First-principles data

We ran r²SCAN+rVV10//rev-vdW-DF2 on SiF3N(CH3)2* → SiF2N(CH3)2* + F* on the Si/Ti-terminated C54-TiSi2(131) surface (lattice parameters a < b < c) (remark: the same calculation in rev-vdW-DF2 missed its lab check; DFT didn't follow the whole path) and found that its barrier height from the adsorbed reactant to the transition state is 0.25 eV and its transition-state energy relative to the gas-phase reactant is -0.97 eV.
We ran HSE06 on r²SCAN geometries on an O atom (bonded to 4 In; 3.83 Å from the defect) at an O vacancy holding two H (charge +2; as one H on metal and a hydroxyl; the missing O was bonded to 2 In and 1 Ga; nearest metals Ga at 1.8 Å, In at 2.0 Å, In at 2.3 Å, In at 3.2 Å and In at 3.5 Å) in amorphous In-Ga-Zn oxide (In:Ga:Zn = 10:1:1) (remark: such values missed their lab check; a learned potential made the glass) and found that its NQCC C_Q for ¹⁷O is 3.42 MHz.
We ran r²SCAN with half a core hole on an O atom (of a hydroxyl; neighbours Ga at 1.90 Å (which has 4 O), Zn at 2.11 Å (5 O), Zn at 2.14 Å (5 O); H at 1.000 Å; 1.0 Å from the defect) at interstitial H (charge +1; as a hydroxyl; nearest metals Ga at 2.3 Å, Zn at 2.4 Å, Ga at 2.5 Å, Ga at 2.5 Å and Zn at 2.6 Å) in amorphous Ga-Zn oxide (Ga:Zn = 2:1) (1 eV broadening, energy scale calibrated to ZnO's measured peak) (remark: such values missed their lab check; a learned potential made the glass) and found that its rising-edge energy at 0.25 Mb in the O K-edge absorption spectrum is 534.33 eV, its intensity-weighted mean energy of the O K-edge absorption (528–548 eV) is 540.57 eV, its position of the 1st of 2 absorption peaks at the O K edge is 537.7 eV and its photon energy of O K-edge absorption peak 2 of 2 is 541.2 eV.
We ran DFT (LDA) on w-ZnS:Mg with Mg at 25% of cation sites (zero pressure, one Zn36Mg12S48 SQS) (remark: not checked against measurements) and found that its a lattice parameter is 3.797 Å and its unit-cell dimension along the c axis is 6.207 Å.
We ran LAK on r²SCAN geometries on an O atom (bonded to 3 Ga; 2.77 Å from the defect) at an O vacancy holding two H (charge 0; as two H on metals; the missing O was bonded to 3 Ga; nearest metals Ga at 1.9 Å, Ga at 2.0 Å, Ga at 2.1 Å, Ga at 3.7 Å and Ga at 3.9 Å) in amorphous InGaO_x (In/Ga = 1/5) (remark: such values missed their lab check; a learned potential made the glass) and found that its NQCC C_Q for ¹⁷O is 6.69 MHz.
When CO on the Si-terminated PtSi(011) surface (axes b < a < c) with a precoverage of 12.7 Pt per nm² (slab area 1.58 × 10⁻¹⁴ cm² per cell) is calculated with r²SCAN+rVV10//rev-vdW-DF2 (remark: the same calculation in rev-vdW-DF2 missed its lab check on clean surfaces; the surface itself rearranges; the layer rearranges into a lower form than its reference; an adsorbed state may be short-lived; the layer has a lower arrangement that the search missed; the layer is metastable), the E_ads (negative if bound) is -2.08 eV and the change in adsorbate binding energy from the clean surface (positive = weakened, negative = strengthened) is -1.30 eV.
When a Si vacancy near the interface of Al2O3 on Si(001) (4.6 Å into the Si from interface 1, the upper (001) face of Si against Al2O3, at a site bonded to 4 Si, Fermi level at the VBM of Si, against Si) is calculated with DFT-HSE06 (remark: one site in one model; a nearby site is lower; a lower state of another sort isn't counted; not checked against measurements), the formation energy of the defect with charge q = +2 is 3.61 eV.
When Mo on Nb's site in NbAl3 (space group I4/mmm) is calculated with optB86b-vdW on r²SCAN geometries (remark: not checked against measurements), the solution energy of Mo relative to bulk Mo and bulk Nb is 0.45 eV.